First-principles data

| Crystal | Symmetry | System | Functional | Ionization potential [eV] |
|---|---|---|---|---|
| orthorhombic Cs2Se3 | No. 36 | (100)-oriented surface, 12.2 Å film | DFT-PBEsol | 4.39 |